First-principles data

We ran HISS on a Cr-for-Y substitution in rock-salt yttrium mononitride (Fm-3m) (on 1 of 16 sublattice sites) and found that its theoretical widest gap near the Fermi level is 1.620 eV, its theoretical gap between filled and empty levels is 1.620 eV, its net spin moment of the cell is 3 μB and its largest spin moment on one atom is 2.835 μB. Experimentally, undoped YN (Fm-3m) has a band gap of 1.5 eV.
We ran HSE06 on a Ga-for-B substitution in rhombohedral Ba2MgB2O6 (R-3m) (on 1 of 8 sublattice sites) and found that its theoretical widest gap near the Fermi level is 5.707 eV and its theoretical gap between filled and empty levels is 5.707 eV.
We ran HSE06 on zinc-blende BP (F-43m) and found that its theoretical widest gap near the Fermi level is 1.979 eV and its theoretical gap between filled and empty levels is 1.979 eV. When it is measured, the band gap is 2.0 eV (adamantine, 300 K).
We ran EV93 on a Ge-for-Zn substitution in wurtzite zinc(II) selenide (P63mc) (on 1 of 18 sublattice sites) and found that its theoretical widest gap near the Fermi level is 1.137 eV and its theoretical gap between filled and empty levels is 1.137 eV. Experimentally, undoped ZnSe (wurtzite, P63mc) has a band gap of 2.8 eV (300 K, direct).
We ran HSE06 on Ba substituting for K in FrK2As (Fm-3m) (1 in 16) (remark: doubtful: the k-mesh, or the interpolation on it, may be too coarse) and found that its theoretical widest gap near the Fermi level is 0.939 eV.
We ran HSE06 on monoclinic KLaGeS4 (P21) and found that its theoretical widest gap near the Fermi level is 3.550 eV and its theoretical gap between filled and empty levels is 3.550 eV. Measurements on it find a band gap of 3.4 eV (monoclinic).
When tetragonal HoBi2O4Cl (P4/mmm) is calculated with HSE06, the theoretical widest gap near the Fermi level is 2.425 eV, the theoretical gap between filled and empty levels is 2.425 eV and the largest spin moment on one atom is 3.961 μB.
When a Ti-for-Al substitution in monoclinic Sr3Al2P4 (C2/c) (doped with 12.5% titanium) is calculated with HSE06 (remark: doubtful), the theoretical widest gap near the Fermi level is 1.311 eV.
When V substituting for Si (site 1 of 2) in SiO2 (C2/c) (4.17% V) is calculated with HSE06, the theoretical widest gap near the Fermi level is 3.002 eV, the theoretical gap between filled and empty levels is 3.002 eV, the net spin moment of the cell is 1 μB and the largest spin moment on one atom is 0.784 μB. Experimentally, undoped SiO2 (amorphous, fused silica) has a band gap of 8.9 eV.
When a Br-for-Cl substitution in trigonal Y2H2ClI3 (P3m1) (on 1 of 4 sublattice sites) is calculated with HSE06+D3(BJ), the theoretical widest gap near the Fermi level is 3.840 eV and the theoretical gap between filled and empty levels is 3.840 eV.
When a N-for-O substitution (next to 1 Fe) in orthorhombic Sr4FeSbO8 (Cmmm) (on 1 of 16 sublattice sites) is calculated with GW (G0W0 from r2SCAN) (remark: not the ground state), the theoretical widest gap near the Fermi level is 2.858 eV and the theoretical gap between filled and empty levels is 2.858 eV.
We ran HISS on cubic MnHfF6 (Fm-3m) and found that its theoretical widest gap near the Fermi level is 6.827 eV, its theoretical gap between filled and empty levels is 6.827 eV and its largest spin moment on one atom is 4.491 μB.